DFT results

At the hybrid DFT (HSE06) level, the (11-20) surface of CoAuIn (P3m1) (8.9 Å film) (remark: doubtful: it includes the strain energy of another functional's geometry) shows an E_surf of 0.71 J/m2.